Computed values

A Zr atom (bonded to 7 O at 2.05 to 2.34 Å; 3.5 Å from the defect's centre; 3.2 Å into the monoclinic ZrO2(010) from the electrode's outer plane) at Y on Zr's site (2.9 Å into the monoclinic ZrO2(010) from the electrode's outer plane) in a stack of monoclinic ZrO2(010) sandwiched between TiN(001) electrodes with an excess of 5.5 O atoms/nm² was studied in r2SCAN ΔSCF (remark: atoms' shifts narrowly missed their lab check; one small model of the interface; a final state screened by an electron from the metal, up to 1 eV under the poorly screened one; the oxide's binding energies are probably too high), where its difference of the Zr 3d binding energy from that of gaseous ZrF4 (the solid's counted from the Fermi level, and the gas's from the vacuum level) equals -8.95 eV.